DFT results

ScGaO3 (space group R-3), ion: Cu, by: interstitial, directions: 1
functional: r2SCAN (on a learned potential's structures, which DFT didn't relax again where its forces were small, with any size correction from that potential's own relaxations)
remark: here with no correction for the supercell's size
migration energy Em of Cu_i along the easiest route: 1.11 eV

beta-CrPO₄ (space group Cmcm), ion: Cu, by: interstitial, directions: 1
functional: r2SCAN (on a learned potential's structures, which DFT didn't relax again where its forces were small, with any size correction from that potential's own relaxations)
migration energy Em of Cu_i along the easiest route: 2.49 eV

Lu₂Mo₃O₁₂ (lutetium molybdenum oxide) (space group C2/c), ion: Cu, by: interstitial, directions: 1
functional: r2SCAN (on a learned potential's structures, which DFT didn't relax again where its forces were small, with any size correction from that potential's own relaxations)
migration energy Em of Cu_i along the easiest route: 2.63 eV

BeRh₂O₄ (beryllium rhodium oxide) (space group Pnma), ion: Cu, by: interstitial, directions: 1
functional: r2SCAN (on a learned potential's structures, which DFT didn't relax again where its forces were small, with any size correction from that potential's own relaxations)
migration energy Em of Cu_i along the easiest route: 1.33 eV

Ca₈In₂O₁₁ (calcium indium oxide) (space group Cmcm)
functional: r2SCAN (on a learned potential's structures, which DFT didn't relax again where its forces were small, with any size correction from that potential's own relaxations)
migration energy Em of Cu_i along the easiest route: 1.68 eV

Al3VO6 (space group R3), ion: Cu, by: interstitial, directions: 1
functional: r2SCAN (on a learned potential's structures, which DFT didn't relax again where its forces were small, with any size correction from that potential's own relaxations)
migration energy Em of Cu_i along the easiest route: 1.19 eV

O6 Si2 Ti1 (space group C2/c), ion: Cu, by: interstitial, directions: 1
functional: r2SCAN (on a learned potential's structures, which DFT didn't relax again where its forces were small, with any size correction from that potential's own relaxations)
migration energy Em of Cu_i along the easiest route: 0.88 eV

La₂Zr₂O₇ pyrochlore, ion: Cu, by: interstitial, directions: 1
functional: r2SCAN (on a learned potential's structures, which DFT didn't relax again where its forces were small, with any size correction from that potential's own relaxations)
migration energy Em of Cu_i along the easiest route: 1.17 eV

two-layer pseudowollastonite (CaSiO₃), ion: Cu, by: interstitial, directions: 1
functional: r2SCAN (on a learned potential's structures, which DFT didn't relax again where its forces were small, with any size correction from that potential's own relaxations)
migration energy Em of Cu_i along the easiest route: 0.73 eV

Si31C33 (space group P-43m), ion: Cu, by: interstitial, directions: 1
functional: r2SCAN (on a learned potential's structures, which DFT didn't relax again where its forces were small, with any size correction from that potential's own relaxations)
remark: here with no correction for the supercell's size
migration energy Em of Cu_i along the easiest route: 2.51 eV

Mg₉In₂O₁₂ (magnesium indium oxide) (space group C2/m), ion: Cu, by: interstitial, directions: 1
functional: r2SCAN (on a learned potential's structures, which DFT didn't relax again where its forces were small, with any size correction from that potential's own relaxations)
migration energy Em of Cu_i along the easiest route: 2.86 eV

Y₇V₈O₂₄ (yttrium vanadium oxide) (space group Cm), ion: Cu, by: interstitial, directions: 1
functional: r2SCAN (on a learned potential's structures, which DFT didn't relax again where its forces were small, with any size correction from that potential's own relaxations)
migration energy Em of Cu_i along the easiest route: 5.39 eV

Ca₂MoO₅ (calcium molybdenum oxide) (space group C2)
functional: r2SCAN (on a learned potential's structures, which DFT didn't relax again where its forces were small, with any size correction from that potential's own relaxations)
migration energy Em of Cu_i along the easiest route: 0.92 eV

Ba3Ir2O9 (space group P63/mmc), ion: Cu, by: interstitial, directions: 1
functional: r2SCAN (on a learned potential's structures, which DFT didn't relax again where its forces were small, with any size correction from that potential's own relaxations)
remark: here with no correction for the supercell's size
migration energy Em of Cu_i along the easiest route: 2.70 eV

C41 Si39 (space group P4̄), ion: Cu, by: interstitial, directions: 1
functional: r2SCAN (on a learned potential's structures, which DFT didn't relax again where its forces were small, with any size correction from that potential's own relaxations)
migration energy Em of Cu_i along the easiest route: 2.54 eV

Ca₃V₂O₈ (calcium vanadium oxide) (space group R3̄c), ion: Cu, by: interstitial, directions: 1
functional: r2SCAN (on a learned potential's structures, which DFT didn't relax again where its forces were small, with any size correction from that potential's own relaxations)
migration energy Em of Cu_i along the easiest route: 2.96 eV